Calculated properties

Formula & Space group & Theory & Remark & Energy relative to the composition-weighted average of TiCu$_{2}$Al and TiNi$_{2}$Al in their Fm$\bar{3}$m forms [meV/atom] \\
\hline
Ti$_{2}$Cu$_{3}$NiAl$_{2}$ & Pn$\bar{3}$m & PBEsol & doubtful & -8.974 \\